rev-vdW-DF2 gives an ordered monolayer of the alkyne C14H26 (R-C≡CH → RCC* + ½ H2, R = dodecyl) on adsorbate-free Ni(111) surface (packing density 3.85 molecules/nm², 1 per supercell) (remark: this kind of calculation missed its lab check; such tilts were far too large) an inclination of the molecular tails to the surface normal of 46 deg.